crystal & symmetry & system & method & result \\
\hline
Ge₅P₁₂Se₅ & P2₁/m & - & r²SCAN+rVV10, at 0 K, by one route & spontaneous polarisation 0 μC cm⁻² \\
AsLiO₄Sr & P31c & (21̄1̄2)-oriented surface & r²SCAN & γ_surf 0.87 J/m^2 \\